First-principles data

We ran r2SCAN+SOC on tetragonal manganese platinum germanide (Mn2PtGe) [P4/mmm] and found that its computed VBM–CBM gap is 0.00 eV.